Computed values

## amorphous InGaZnO4 (cooled at 3 K/ps), Ga atom (neighbours O at 1.79, 1.80 and 1.87 Å; nearest metal Zn at 2.87 Å; 1.6 Å from the defect) with the most spin in its sphere at an O vacancy (charge +1; the missing O was bonded to 2 In, 1 Ga and 1 Zn; nearest metals Ga at 1.6 Å, Zn at 2.0 Å, In at 2.1 Å, In at 2.5 Å and Zn at 3.3 Å)
r2SCAN results
remark: a learned potential made the glass; this form is never the stable one in HSE06
s-channel spin population in the atom's projector augmented-wave sphere: 0.030 electrons
atomic p spin population (PAW sphere): 0.070 electrons
d component of the site-projected spin magnetisation (PAW sphere): 0.015 electrons